{"formula": "amorphous InGaZnO_x (In/Ga/Zn molar ratio 1/1/2)", "case": "O atom (bonded to 1 In, 1 Ga and 1 Zn; 3.26 Å from the defect) at an O vacancy holding one H (charge +1; as H on metal; the missing O was bonded to 1 In and 2 Zn; nearest metals Zn at 1.8 Å, Zn at 1.9 Å, In at 2.8 Å, Zn at 2.8 Å and Zn at 3.3 Å)", "xc": "HSE06 on r2SCAN geometries", "remark": "such values missed their lab check; a learned potential made the glass; the sign means little, as η is near 1", "C_Q(¹⁷O) [MHz]": -3.43}
{"formula": "amorphous InGaZnO_x (In/Ga/Zn molar ratio 2/1/1)", "case": "O atom (bonded to 2 In, 1 Ga and 1 Zn; 2.59 Å from the defect) at an O vacancy holding two H (charge 0; as two H on metals; the missing O was bonded to 2 In and 2 Zn; nearest metals Zn at 2.0 Å, In at 2.1 Å, In at 2.2 Å, Zn at 2.5 Å and Zn at 3.4 Å)", "xc": "r2SCAN meta-GGA", "remark": "such values missed their lab check; a learned potential made the glass", "C_Q(¹⁷O) [MHz]": -2.86, "electric field gradient asymmetry parameter": 0.86}
{"formula": "amorphous In-Ga-Zn oxide (In:Ga:Zn = 3:1:2)", "case": "O atom (bonded to 4 In; 3.65 Å from the defect) at an O vacancy (charge +2; the missing O was bonded to 1 In, 2 Ga and 1 Zn; nearest metals Zn at 2.0 Å, In at 2.1 Å, Ga at 2.2 Å, Ga at 2.3 Å and In at 3.7 Å)", "xc": "HSE06 on r2SCAN geometries", "remark": "such values missed their lab check; a learned potential made the glass; includes a lasting rearrangement of the glass", "C_Q(¹⁷O) [MHz]": -3.01}
{"formula": "amorphous InGaZnO_x (In/Ga/Zn molar ratio 2/1/2)", "case": "O atom (bonded to 1 In, 1 Ga and 1 Zn; 3.24 Å from the defect) at an O vacancy (charge 0; the missing O was bonded to 2 Ga and 1 Zn; nearest metals Ga at 1.4 Å, Ga at 1.7 Å, Zn at 2.0 Å, Zn at 3.0 Å and In at 3.2 Å)", "xc": "HSE06 on r2SCAN geometries", "remark": "such values missed their lab check; a learned potential made the glass", "C_Q(¹⁷O) [MHz]": -3.77}
{"formula": "amorphous InGaZnO4 of low density (5.24 g/cm³)", "case": "O atom (of a hydroxyl; neighbours Zn at 1.99 Å (which has 4 O), In at 2.19 Å (4 O); H at 0.968 Å; 0.97 Å from the defect) at interstitial H (charge -1; as a hydroxyl; nearest metals In at 2.6 Å, Zn at 2.6 Å, Ga at 3.0 Å, Ga at 3.0 Å and Ga at 3.1 Å)", "xc": "r2SCAN meta-GGA", "remark": "such values missed their lab check; a learned potential made the glass; metals trap two of the electrons, and in HSE06 such forms are almost never as stable as charge +1", "C_Q(¹⁷O) [MHz]": -6.49, "electric field gradient asymmetry parameter": 0.62}
{"formula": "amorphous In-Ga-Zn oxide (In:Ga:Zn = 1:3:2)", "case": "O atom (bonded to 2 Ga and 1 Zn; 3.50 Å from the defect) at an O vacancy holding two H (charge 0; as two H on metals; the missing O was bonded to 2 Ga and 1 Zn; nearest metals Ga at 1.9 Å, Ga at 2.0 Å, Zn at 2.2 Å, Ga at 3.1 Å and Ga at 3.2 Å)", "xc": "r2SCAN meta-GGA", "remark": "such values missed their lab check; a learned potential made the glass", "C_Q(¹⁷O) [MHz]": 4.48, "electric field gradient asymmetry parameter": 0.20}
{"formula": "amorphous Ga2O3", "case": "O atom (bonded to 3 Ga; 3.40 Å from the defect) at interstitial H (charge -1; as H on metal; nearest metals Ga at 1.5 Å, Ga at 2.9 Å, Ga at 2.9 Å, Ga at 3.0 Å and Ga at 3.3 Å)", "xc": "LAK on r2SCAN geometries", "remark": "such values missed their lab check; a learned potential made the glass; usually not the lowest form at this charge", "C_Q(¹⁷O) [MHz]": 5.52}
{"formula": "amorphous InGaZnO_x (In/Ga/Zn molar ratio 5/1/6)", "case": "O atom (bonded to 3 In and 1 Zn; 3.38 Å from the defect) at an O vacancy holding two H (charge +2; as one H on metal and a hydroxyl; the missing O was bonded to 1 In and 3 Zn; nearest metals Zn at 1.8 Å, In at 2.0 Å, Zn at 2.4 Å, Zn at 2.4 Å and In at 3.6 Å)", "xc": "r2SCAN meta-GGA", "remark": "such values missed their lab check; a learned potential made the glass; includes a lasting rearrangement of the glass", "C_Q(¹⁷O) [MHz]": 2.56, "electric field gradient asymmetry parameter": 0.85}